Simulation summary

Q: What does r2SCAN meta-GGA give for a neutral Bi-on-Te antisite in La3Bi2Te in Immm (30-atom cell)?
A: The mean outward displacement of first-shell atoms from the defect site is -0.019 angstrom and the largest host-atom relaxation distance is 0.020 angstrom.

Task: estimate the MS1 result for a substitutional Ni impurity at the Pd site (Ni_Pd) (next to 2 Au and 10 Pd) in Pd7Au in Fm-3m, No. 225 (1 in 28) (remark: doubtful).
Answer: total magnetic moment per cell 11.71 Bohr magnetons

Q: What does HSE06 hybrid DFT give for Ta2O5 in Cmmm?
A: The calculated largest spacing between adjacent energy levels near the Fermi level is 3.653 eV and the calculated energy separation between the highest filled and lowest empty states is 3.653 eV.
In the lab, Ta2O5 (phase not stated) shows a band gap of 4.0 eV (approximate).

Q: What does MACE-MPA-0 (machine-learned potential) give for the (100) facet of CaMgP in I4/mmm, No. 139 (6.1 Å film)?
A: The surface energy is 0.82 J/m2.

Task: estimate the r2SCAN meta-GGA result for a slab cut parallel to the (100) plane of Sc2Pt5Zn (about 8 Å thick (on the ordered crystal's own axes)).
Answer: N(E) within ~0.2 eV of E_F 0.356 states/eV per atom

Q: What does DFT (PBEsol) give for Ir7NiGe4 in C2/m, No. 12?
A: The volume is 13.9 A^3/atom.

Task: estimate the DFT (PBEsol) result for Ca2Ru3O10 in C2/m, No. 12.
Answer: formation energy from the elements -1.57 eV atom⁻¹

Task: estimate the EV93 result for Cd4HgSTe4 in R3m, No. 160.
Answer: calculated direct gap E_g,dir 0.487 eV

Task: estimate the WC result for the (110) facet of Cs5F4Cl in C2/m, No. 12 (8.1 Å film).
Answer: EA 0.91 eV

Task: estimate the DFT-LDA result for the (100) surface of SrMgZnGe2 in I-4m2 (10.9 Å film).
Answer: workfunction 3.73 eV

Task: estimate the SevenNet-0 (machine-learned potential) result for a substitutional Cr impurity at the Ti site (Cr_Ti) (next to 10 Pd and 4 Ti) in Ti3Pd5 in P4/mmm, No. 123 (1 in 12).
Answer: substitutional energy 1.55 eV

Q: What does r2SCAN meta-GGA give for Se substituting for Te in Y4As3Te in P63/mmc (1 in 6)?
A: The N(E) within ~0.4 eV of E_F is 0.247 states/eV per atom.

Q: What does rev-vdW-DF2 give for the (100) facet of Cs2MgCl4 in I4/mmm, No. 139 (10.1 Å film) (remark: doubtful: it includes the strain energy of another functional's geometry)?
A: The surface energy is 0.27 J/m2.

Q: What does DFT-LDA give for the (110) facet of ZrAg4 in I4/m, No. 87 (4.6 Å film)?
A: The workfunction is 4.43 eV.

Q: What does DFT (PBEsol) give for Ca2ZnNAs in P2_1/m, No. 11?
A: The formation energy from the elements is -0.93 eV atom⁻¹.

Task: estimate the WC result for AuSn in P4/mmm, No. 123.
Answer: N(E) within ~0.2 eV of E_F 0.440 states/eV per atom and Fermi velocity averaged over the Fermi surface 11.77 10⁵ m/s

Q: What does MACE-MPA-0 (machine-learned potential) give for Zr2Zn3 in P4/mbm (remark: without LO-TO splitting)?
A: The highest-frequency Γ mode without LO–TO splitting is 212 cm-1.

Task: estimate the r²SCAN+rVV10 result for the (100) facet of SrCuCrAs2 in I-4m2, No. 119 (4.0 Å film).
Answer: workfunction 4.29 eV

Q: What does r²SCAN+D3(BJ)-ATM give for a substitutional Sb impurity at the Si site (Sb_Si) in Zn2GeSi2O8 in C2/m, No. 12 (10% Sb)?
A: The total magnetic moment per cell is 1 Bohr magnetons and the largest atomic spin magnetic moment is 0.216 Bohr magnetons.

Task: estimate the MS-B86bl result for Ti6TaSiC4 in P-6m2, No. 187.
Answer: N(E) within ~0.4 eV of E_F 0.446 states/eV per atom

Q: What does DFT (PBEsol) give for a neutral vacant Ni site (Va_Ni) in UNi2P2 in I4/mmm, No. 139 (25-atom cell, from the pure elements)?
A: The ΔE_f is 0.87 eV.

Q: What does r2SCAN meta-GGA give for Sr3Zn3Al in P-1, No. 2?
A: The lattice parameter along the a axis is 4.678 angstrom, the b-axis length is 6.208 angstrom and the lattice parameter c is 14.90 angstrom.

Q: What does HSEsol give for In substituting for Nb in LiNbO2 in P63/mmc (1 in 8)?
A: The calculated largest spacing between adjacent energy levels near the Fermi level is 1.374 eV and the calculated energy separation between the highest filled and lowest empty states is 0.121 eV.

Task: estimate the r2SCAN meta-GGA result for the (100) facet of HfTi2C3 in I4/mmm, No. 139 (9.4 Å film).
Answer: surface energy 3.65 J/m2